First-principles data

| formula | system | theory | remark | result |
|---|---|---|---|---|
| tetragonal P4mm PbTiO₃(001) ferroelectric capacitor with Al(001) electrodes under short-circuit boundary conditions | 16 cation planes thick, ending in TiO₂ below and PbO above, fcc Al strained to fit the film, abrupt single-domain model, polarized toward the top interface, planes counted from the interface that the polarization points away from | r2SCAN+rVV10 | not checked against measurements | mean QTAIM charge of the cations in cation plane 7 2.28 e; mean QTAIM charge of the cations in cation plane 8 1.42 e; mean QTAIM charge of the cations in cation plane 9 2.28 e; mean QTAIM charge of the cations in cation plane 10 1.42 e; mean QTAIM charge of the cations in cation plane 11 2.28 e; mean QTAIM charge of the cations in cation plane 12 1.42 e |
| ferroelectric Pca2_1 Hf₀.₅Zr₀.₅O₂(001) film sandwiched between V(111) electrodes under short-circuit conditions | 8 cation planes thick, ordered alloy, bcc V strained to fit the film, abrupt single-domain model, polarization counted from cubic fluorite, planes counted from the interface that the polarization points away from | r2SCAN+rVV10 | not checked against measurements; an electrode reconstructed | mean QTAIM charge of the cations in cation plane 7 2.65 e; mean QTAIM charge of the cations in cation plane 8 2.11 e |
| a shorted capacitor of polar (Pca21) Hf0.5Zr0.5O2 (001) between O-ended RuO2(100) electrodes | 8 cation planes thick, ordered alloy, rutile RuO2 strained to fit the film, abrupt single-domain model, polarization counted from cubic fluorite, with 1/2 N added for each outermost cation at its top interface, polarized away from the top interface, planes counted from the interface that the polarization points away from | r2SCAN+rVV10 | not checked against measurements | mean QTAIM charge of the cations in cation plane 7 2.66 e; mean QTAIM charge of the cations in cation plane 8 2.62 e |
| a shorted capacitor of tetragonal (P4mm) BaTiO3 (001) between VN(001) electrodes | 16 cation planes thick, ending in TiO2 below and BaO above, rock-salt VN strained to fit the film, abrupt single-domain model, polarized toward the top interface, planes counted from the interface that the polarization points away from | r2SCAN+rVV10 | not checked against measurements | mean QTAIM charge of the cations in cation plane 7 2.29 e; mean QTAIM charge of the cations in cation plane 8 1.56 e; mean QTAIM charge of the cations in cation plane 9 2.29 e; mean QTAIM charge of the cations in cation plane 10 1.56 e; mean QTAIM charge of the cations in cation plane 11 2.29 e; mean QTAIM charge of the cations in cation plane 12 1.56 e |
| (0001)-oriented wurtzite-type Al₀.₈₆B₀.₁₄N between Ti(0001) electrodes at zero bias | 8-cation-plane film with zigzag chains of the minority cation, hcp Ti strained to the film lattice, single domain, counting planes from the interface P is directed away from | r2SCAN+rVV10 | not checked against measurements; an electrode reconstructed; an interface reacted | mean QTAIM charge of the cations in cation plane 7 2.25 e; mean QTAIM charge of the cations in cation plane 8 0.91 e |
| ferroelectric Pca2_1 Hf₀.₅Zr₀.₅O₂(001) film sandwiched between Ti-terminated TiN(111) electrodes under short-circuit conditions | 8 cation planes thick, ordered alloy, rock-salt TiN strained to fit the film, abrupt single-domain model, polarization counted from cubic fluorite, polarized from bottom to top, with one added H atom between cation planes 5 and 6 from the bottom, one per 79 Å², neutral cell, planes counted from the interface that the polarization points away from | r2SCAN+rVV10 | not checked against measurements; the film became distorted at an interface | mean QTAIM charge of the cations in cation plane 7 2.55 e; mean QTAIM charge of the cations in cation plane 8 2.00 e |
| ferroelectric Pca2_1 Hf₀.₅Zr₀.₅O₂(001) film sandwiched between Ta-terminated TaN(111) electrodes under short-circuit conditions | 8 cation planes thick, ordered alloy, rock-salt TaN strained to fit the film, abrupt single-domain model, polarization counted from cubic fluorite, with 1 O added for each outermost cation at its top interface, polarized toward the top interface, planes counted from the interface that the polarization points away from | r2SCAN+rVV10 | not checked against measurements; an electrode reconstructed | mean QTAIM charge of the cations in cation plane 7 2.65 e; mean QTAIM charge of the cations in cation plane 8 2.55 e |
| a shorted capacitor of tetragonal (P4mm) PbZr0.5Ti0.5O3 (001) between Ni-ended NiAl(001) electrodes | 16 cation planes thick, ending in (Zr,Ti)O2 below and PbO above, ordered alloy, CsCl-type NiAl strained to fit the film, abrupt single-domain model, polarized toward the top interface, planes counted from the interface that the polarization points away from | r2SCAN+rVV10 | not checked against measurements | mean QTAIM charge of the cations in cation plane 7 2.46 e; mean QTAIM charge of the cations in cation plane 8 1.40 e; mean QTAIM charge of the cations in cation plane 9 2.46 e; mean QTAIM charge of the cations in cation plane 10 1.40 e; mean QTAIM charge of the cations in cation plane 11 2.46 e; mean QTAIM charge of the cations in cation plane 12 1.40 e |
| a shorted capacitor of polar (Pca21) HfO2 (001) between Zr(0001) electrodes | 8 cation planes thick, hcp Zr strained to fit the film, abrupt single-domain model, polarization counted from cubic fluorite, planes counted from the interface that the polarization points away from | r2SCAN+rVV10 | not checked against measurements; the electrode is strained by up to 7.1%; an electrode reconstructed | mean QTAIM charge of the cations in cation plane 7 2.64 e; mean QTAIM charge of the cations in cation plane 8 1.80 e |
| CoSi₂(001)/Pca2_1-Hf₀.₅Zr₀.₅O₂(001)/CoSi₂(001) junction in short circuit with Si termination of both electrodes | 8 cation planes thick, ordered alloy, fluorite-type CoSi2 strained to fit the film, abrupt single-domain model, polarization counted from cubic fluorite, with 1/2 O added and 1/2 H added for each outermost cation at its top interface, polarized away from the top interface, planes counted from the interface that the polarization points away from | r2SCAN+rVV10 | not checked against measurements; the electrode is strained by up to 5.1%; an electrode reconstructed | mean QTAIM charge of the cations in cation plane 7 2.67 e; mean QTAIM charge of the cations in cation plane 8 2.34 e |
| WSi₂(001)/Pca2_1-ZrO₂(001)/WSi₂(001) junction in short circuit with Si termination of both electrodes | 8 cation planes thick, tetragonal WSi2 strained to fit the film, abrupt single-domain model, polarization counted from cubic fluorite, polarized from bottom to top, with one O moved from the film's outermost layer into the electrode at the top interface, one per 53 Å², neutral cell, planes counted from the interface that the polarization points away from | r2SCAN+rVV10 | not checked against measurements | mean QTAIM charge of the cations in cation plane 7 2.67 e; mean QTAIM charge of the cations in cation plane 8 2.26 e |
| shorted parallel-plate capacitor made of (0001)-oriented WZ Al₀.₆₇Sc₀.₃₃N and (111)-oriented, titanium-terminated TiN electrodes | 8 cation planes thick, ordered alloy with zigzag chains of the rarer cation, rock-salt TiN strained to fit the film, single domain, with Ga in place of all the outermost cations at its top interface, polarized away from the top interface, planes counted from the interface that the polarization points away from | r2SCAN+rVV10 | not checked against measurements; the electrode is strained by up to 5.6%; an interface reacted | mean QTAIM charge of the cations in cation plane 7 2.23 e; mean QTAIM charge of the cations in cation plane 8 1.72 e |